DFT results

MnCrAl2O4Cl4 (Fmm2, No. 42), two-dimensional structure, 2L
functional: vdW-DF-cx
largest spin moment on one atom: 3.720 μB

CrF3 (R-3c)
functional: PBEsol
largest spin moment on one atom: 2.364 μB
measured: ordered moment 3 μB (rhombohedral VF3 type, for Cr, neutron diffraction)

Cr2SOBr2, two-dimensional structure
functional: r²SCAN
largest spin moment on one atom: 3.044 μB

Li3Fe3TeO8 (R-3m)
functional: PBEsol
largest spin moment on one atom: 3.743 μB